Calculations on a phosphorus-on-magnesium substitution in tetragonal magnesium fluoride with HSE yield a dNN(P–F) at q = +3 of 1.61 Å, a displacement of P from the lattice site in charge state +3 of 0.00 Å, a dNN(P–F) at q = +1 of 1.68 Å, a displacement of P from the lattice site in charge state +1 of 0.04 Å, a dNN(P–F) at q = 0 of 1.98 Å and a displacement of P from the lattice site in charge state 0 of 0.01 Å.